Computed values

crystal  symmetry  system  theory  result  measured
ordered Mg$_{0.75}$Cd$_{0.25}$Se  P-43m  -  HSE06  theoretical smallest direct band-gap energy E$_g$,dir 2.98 eV; theoretical E$_g$ (with SOC) 2.85 eV; calculated density 3.86 g/cc; formation energy with respect to competing phases 5 meV atom⁻¹  -
Mo8Ga41  R-3  interstitial He  r2SCAN  He binding energy (one added atom) -1.11 eV; ΔV on adding one He atom 7.6 Å³; change in total cell magnetisation on addition of one helium atom 0.00 μB  -
B1 magnesium sulfide  -  -  r2SCAN  calculated density 2.67 g/cc; formation energy with respect to competing phases -843 meV atom⁻¹; cohesive energy per atom 4.00 eV/atom  density = 2.68 g/cm³ (pycnometry), cohesive energy = 739 kJ/mol, or 3.83 eV per atom (heats of formation)
La$_6$IrO$_{12}$  R-3  -  r2SCAN  volume 16.0 Å3/atom  -
ScReAl (010)  Imma  -  r2SCAN  surface energy γ 2.11 J m⁻²  -
Cu$_2$GeTe$_2$Se (010)  Imm2  -  r2SCAN+rVV10  WF 4.88 eV  -
ScGeTe$_3$  P-31m  start: r²SCAN  G0W0@r2SCAN  minimum direct band gap E$_g$ (G0W0 on r2SCAN) 1.70 eV; difference between the direct and fundamental band gaps (G0W0 from r2SCAN) 0.41 eV  -
Zr$_5$Al$_3$N  P6$_3$/mcm  N interstitial  r2SCAN  change in total cell magnetisation on addition of one nitrogen atom 0.00 μB  -
Ta$_5$Ge$_3$  I4/mcm  -  r2SCAN  ΔH$_f$ -0.42 eV/atom  -
Sc$_4$Bi$_3$  I-43d  -  r2SCAN  calculated density 7.57 g/cc; formation energy with respect to competing phases 21 meV atom⁻¹; cohesive energy per atom 4.03 eV/atom; N(E$_F$) 0.35 per eV per atom  -
Hf$_4$N (211)  Pm-3m  -  r2SCAN  surface energy γ 2.19 J m⁻²  -
LiNi$_4$O$_5$ (001)  I4/m  -  r2SCAN  r²SCAN adsorption energy E$_{ads}$ of molecularly adsorbed H$_2$ -0.14 eV  -